Within SevenNet-0 (machine-learned potential), the (112̄0) surface of CNNbTi (space group R3m, rhombohedral) (slab thickness = 4.6 Å) is found to have a surface formation energy of 2.61 J m-2.
Within PW91, the (010) surface of In₂N₅Sc₂Y (space group Imm2, orthorhombic) (slab thickness = 9.2 Å) (remark: doubtful: it includes the strain energy of another functional's geometry) is found to have a surface formation energy of 0.84 J m-2.
Within DFT-r2SCAN, the (100) surface of HfO₄W (space group P1̄, triclinic) (slab thickness = 10.0 Å) (remark: doubtful: it includes the strain energy of another functional's geometry) is found to have a surface formation energy of 1.97 J m-2.
Within WC, the (010) surface of O₄PtRh (space group Cmmm, orthorhombic) (slab thickness = 12.8 Å) (remark: doubtful: it includes the strain energy of another functional's geometry) is found to have a surface formation energy of 1.06 J m-2.
The (010) surface of TaWO4 (space group Cmmm) (3.6 Å film) was studied in DFT (LDA) (remark: doubtful: it includes the strain energy of another functional's geometry), where its surface formation energy equals 1.72 J m-2.
The (101̄0) surface of Al₃NbTi₂ (space group P3̄m1, trigonal) (slab thickness = 3.9 Å) was studied in DFT-PBE (remark: doubtful: it includes the strain energy of another functional's geometry), where its surface formation energy equals 1.87 J m-2.
Within PET-MAD-S 1.6 (machine-learned potential), the (110) surface of CoNbO₄ (space group C2/m, monoclinic) (slab thickness = 10.8 Å) is found to have a surface formation energy of 1.05 J m-2.
Within rigid-ion Morse (force field), the (001) surface of GeMgO₃ (space group C2/m, monoclinic) (slab thickness = 11.8 Å) is found to have a surface formation energy of 1.13 J m-2.
Within PET-OMat-S (machine-learned potential), the (100) surface of NbO₄V (space group I4̄m2, tetragonal) (slab thickness = 3.9 Å) is found to have a surface formation energy of 0.56 J m-2.
Within DFT-PBE, the (112̄0) surface of C₃GeSi₃Sn (space group P3m1, trigonal) (slab thickness = 8.5 Å) is found to have a surface formation energy of 0.87 J m-2.
Within PET-MAD-S 1.6 (machine-learned potential), the (11-20) surface of AlBSb2 (space group R3m) (4.0 Å film) is found to have a surface formation energy of 0.52 J m-2.
The (110) surface of zinc-blende CTa (slab thickness = 6.8 Å) was studied in DFT-PBEsol, where its surface formation energy equals 2.40 J m-2. When CTa (phase not stated) is measured, the mean surface energy is 1.29 J/m² (1373 K).
Within SevenNet-0 (machine-learned potential), the (100) surface of O₂Ti(B) (space group C2/m, monoclinic) (slab thickness = 17.6 Å) is found to have a surface formation energy of 0.73 J m-2. In the lab, TiO2 (rutile, P42/mnm) shows a mean surface energy of 2.2 J/m² (surface enthalpy).
Within DFT-PBE, the (100) surface of TeSe (space group C2) (11.0 Å film) is found to have a surface formation energy of 0.35 J m-2.
The (110) surface of NbCoPb (space group F-43m) (4.2 Å film) was studied in DFT-PBE, where its surface formation energy equals 1.56 J m-2.
The (010) surface of O₅Ta₂ (space group Pmmn, orthorhombic) (slab thickness = 19.7 Å) was studied in DFT (LDA) (remark: doubtful: it includes the strain energy of another functional's geometry), where its surface formation energy equals 1.00 J m-2.
The (112̄0) surface of Ge₂SeSnTe₂ (space group P3m1, trigonal) (slab thickness = 8.5 Å) was studied in PET-MAD-S 1.6 (machine-learned potential), where its surface formation energy equals 0.28 J m-2.
Within DFT-PBEsol, the (101̄0) surface of CaMg₄Sr (space group P6₃mc, hexagonal) (slab thickness = 5.5 Å) is found to have a surface formation energy of 0.63 J m-2.
Within PET-MAD-S 1.6 (machine-learned potential), the (112̄0) surface of CdHgSSe (space group P3m1, trigonal) (slab thickness = 6.4 Å) is found to have a surface formation energy of 0.29 J m-2.
Within DFT-PBEsol, the (110) surface of CuPt (space group P4/mmm) (5.9 Å film) (remark: doubtful: it includes the strain energy of another functional's geometry) is found to have a surface formation energy of 2.15 J m-2.
The (010) surface of Al₂InSb₃ (space group Imm2, orthorhombic) (slab thickness = 13.5 Å) was studied in PET-OMAD-S (machine-learned potential), where its surface formation energy equals 0.59 J m-2.
Within DFT-PBEsol, the (001) surface of NbPS (space group Immm, orthorhombic) (slab thickness = 11.9 Å) is found to have a surface formation energy of 1.40 J m-2.
The (100) surface of InNiPdSb (space group Pmn2₁, orthorhombic) (slab thickness = 3.6 Å) was studied in optB88-vdW (remark: doubtful: it includes the strain energy of another functional's geometry), where its surface formation energy equals 1.02 J m-2.
Within PET-MAD-S 1.6 (machine-learned potential), the (100) surface of AsCuSiZr (space group P4/nmm, tetragonal) (slab thickness = 3.6 Å) is found to have a surface formation energy of 1.41 J m-2.